DFT results

[LDA (VWN)] monoclinic Bi2SeSTe (space group Cm) (remark: doubtful: it includes the strain energy of another functional's geometry): E_mix (ref. Bi2Se2Te and Bi2S2Te, both R-3m) = -0.091 meV/atom